Calculated properties

When a C atom (in C5H7O2; bonded to O and 2 C; one of 2 alike) of reacted acetylacetone (enol) (split into C5H7O2 (on Hf) and H (on O)) on bare monoclinic HfO2(-111) (coverage 0.76 per nm²) is calculated with HSE06 ΔSCF on r2SCAN+rVV10 geometries (remark: not checked against measurements; other products may be lower; less sure, as electrons probably drifted into a level that the hole pulls down), the C 1s binding energy shift referenced to the C bonded to O and 2 C in gas-phase Hacac, C-O bond length 1.25 Å, C-C bond lengths 1.43 to 1.50 Å is -0.52 eV. We ran HSE06 ΔSCF on r2SCAN geometries on C on O's site next to Ga on Al's site in alpha-Al2O3 in R-3c (charge +2, atom: C with 2 O at 1.52 to 1.56 Å, 1 Ga at 1.98 Å and 2 Al at 2.05 to 2.13 Å, part of the defect) (remark: such values missed their lab check) and found that its C 1s core-level binding energy shift relative to substitutional C on the Al site in charge state +1 is -5.04 eV. We ran RPBE ΔSCF on r2SCAN+rVV10 geometries on a C atom (bonded to 3 H and Al, and to Ni of the surface) of intact adsorbed AlMe2(OiPr) on bare NiSi(010), in the setting Pnma, whose b is the shortest axis (coverage 0.44 per nm²) (remark: not checked against measurements; the thin slab distorts; the surface is metastable, as it has a lower form; at best metastable, as a reacted form is lower) and found that its ΔBE (C 1s, adsorbate-free surface WF added) vs. C bonded to 3 H and Al in the gas-phase DMAI monomer, AlMe2(OiPr) is -1.31 eV. When a C atom (in CH3In; bonded to 3 H and In) of reacted InMe3 (split into CH3In (on Si) and 2 × CH3 (on Si)) on bare Si(111), with adatoms and rest atoms (2×2) (coverage 0.65 per nm²) is calculated with PBEsol ΔSCF on r2SCAN+rVV10 geometries (remark: not checked against measurements; the real surface's full reconstruction is left out; other products may be lower), the C 1s binding energy shift with respect to C bound to 3 H and one In in gaseous trimethylindium is -1.25 eV. We ran r2SCAN ΔSCF on r2SCAN+rVV10 geometries on a C atom (bonded to O and S, and to 2 Mo of the surface) of intact adsorbed COS on adsorbate-free Mo(110) (adsorbed at a surface density of 0.89 × 10¹⁴ per cm²) (remark: not checked against measurements; partly dissociated, with a bond stretched by over 18%; at best metastable, as a reacted form is lower) and found that its C 1s BE shift (adsorbate-free surface WF added, ref. C bound to O and S in COS gas) is -5.93 eV, its initial-state part of the C 1s shift (relative to C bonded to O and S in gaseous COS, after adding the adsorbate-free surface's work function) is -1.34 eV and its final-state (screening) part of the C 1s shift (relative to C bonded to O and S in gaseous COS, after adding the adsorbate-free surface's work function) is -4.59 eV. We ran r2SCAN ΔSCF on r2SCAN+rVV10 geometries on a C atom (in C6H20HfLaN3O2; bonded to 3 H, N and La) of the adsorbed product of the step La-O-H* + Hf(NMe2)4 → La-O-Hf(NMe2)3* + HNMe2 (earlier: LaCp3 binds at O-H and loses Cp as CpH, then H2O replaces the grafted group's Cp with OH, releasing CpH (twice)) on (101)-oriented α-cristobalite SiO2 with a single-silanol surface concentration of 4.9 × 10¹⁴ cm⁻² (adsorbed at a surface density of 0.61 × 10¹⁴ per cm²) (remark: not checked against measurements; the product may have lower forms; less sure, as electrons probably drifted into a level that the hole pulls down) and found that its C 1s CLS referenced to C bonded to 3 H and N in free Hf(NMe2)4, average of 8 like atoms is 0.84 eV and its C 1s core-level shift, final-state (screening) term, referenced to the average over 8 C bound to 3 H and N in gaseous TDMAH is -0.59 eV. We ran r2SCAN ΔSCF on r2SCAN+rVV10 geometries on a C atom (in C2H5Zn; bonded to 2 H, C and Zn) of the adsorbed product of the step ZnEt2 → ZnEt* + Et* on clean InP(110) surface (adsorbed at a surface density of 0.68 × 10¹⁴ per cm²) (remark: not checked against measurements; the product may have lower forms) and found that its core-level C 1s binding-energy shift relative to C bonded to 2 H, C and Zn in gaseous ZnEt2 is -0.62 eV, its initial-state component of the C 1s BE shift referenced to C with 2 H, C and Zn neighbors in gaseous Zn(C2H5)2 is 1.17 eV and its final-state (screening) part of the C 1s shift (relative to C bonded to 2 H, C and Zn in gaseous ZnEt2) is -1.79 eV. We ran PBEsol ΔSCF on r2SCAN+rVV10 geometries on a C atom (in C2H6Al; bonded to 3 H and Al; one of 2 alike) of the adsorbed product of the step AlMe3 → AlMe2* + Me* on W(110), with half a layer of O in threefold hollows (2×1) (coverage 0.88 per nm²) (remark: not checked against measurements; the product may have lower forms) and found that its vacuum-referenced C 1s BE shift (adsorbate-free substrate's work function added) from the vapor-phase AlMe3 value for C with bonds to 3 H and Al is -1.13 eV. When a C atom (in C4H10Al; bonded to 3 H and C, and to Cu of the surface; one of 2 alike) of reacted AlEt3 (split into C4H10Al (on Cu and O) and C2H5O (with O from the slab, with no bond to the surface)) on clean Cu2O(111) surface (adsorbed at a surface density of 0.81 × 10¹⁴ per cm²) is calculated with HSE06 ΔSCF on r2SCAN+rVV10 geometries (remark: not checked against measurements; another termination may be more stable; the surface is metastable, as it has a lower form; other products may be lower), the C 1s XPS chemical shift vs. C bonded to 3 H and one C in gaseous triethylaluminium is 0.16 eV. We ran r2SCAN ΔSCF on r2SCAN+rVV10 geometries on a C atom (in C8H12Pt; bonded to H, 2 C and Pt) of reacted Pt(MeCp)Me3 (split into C8H12Pt (on Al and Ru), CH3 (on Al and Ru) and H (on Ru)) on clean RuAl(110) surface (adsorbed at a surface density of 1.00 × 10¹⁴ per cm²) (remark: not checked against measurements; other products may be lower) and found that its core-level C 1s binding-energy shift (relative to C bonded to H, 2 C and Pt in gaseous Pt(MeCp)Me3, a mean over 2 such atoms, after adding the adsorbate-free surface's work function) is -1.54 eV, its initial-state part of the C 1s shift (relative to C bonded to H, 2 C and Pt in gaseous Pt(MeCp)Me3, a mean over 2 such atoms, after adding the adsorbate-free surface's work function) is 0.60 eV and its final-state (screening) part of the C 1s shift (relative to C bonded to H, 2 C and Pt in gaseous Pt(MeCp)Me3, a mean over 2 such atoms, after adding the adsorbate-free surface's work function) is -2.14 eV. We ran r2SCAN ΔSCF on r2SCAN+rVV10 geometries on a C atom (bonded to 3 H and C; 1.9 Å above the adsorbate-free surface's top heavy atom; one of 2 alike) of intact adsorbed AlEt3 on clean (-111)-oriented monoclinic ZrO2 surface (adsorbed at a surface density of 0.75 × 10¹⁴ per cm²) (remark: not checked against measurements) and found that its C 1s XPS chemical shift vs. C bonded to 3 H and one C in gaseous triethylaluminium is -0.74 eV, its initial-state part of the C 1s binding-energy shift relative to C bonded to 3 H and C in gas-phase AlEt3 is 0.56 eV and its final-state component of the C 1s core-level shift (CLS) vs. C bonded to 3 H and C in gas-phase triethylaluminum is -1.30 eV. When a C atom (bonded to 3 H and C, and to Ru of the surface) of intact adsorbed W(NtBu)2(NMe2)2 on adsorbate-free Ru(0001) (adsorbed at a surface density of 0.63 × 10¹⁴ per cm²) is calculated with r2SCAN ΔSCF on r2SCAN+rVV10 geometries (remark: not checked against measurements; partly dissociated, with a bond stretched by over 18%; at best metastable, as a reacted form is lower), the core-level C 1s binding-energy shift (relative to C bonded to 3 H and C in gaseous W(NtBu)2(NMe2)2, after adding the adsorbate-free surface's work function) is -0.46 eV, the initial-state part of the C 1s shift (relative to C bonded to 3 H and C in gaseous W(NtBu)2(NMe2)2, after adding the adsorbate-free surface's work function) is 2.07 eV and the final-state (screening) part of the C 1s shift (relative to C bonded to 3 H and C in gaseous W(NtBu)2(NMe2)2, after adding the adsorbate-free surface's work function) is -2.53 eV.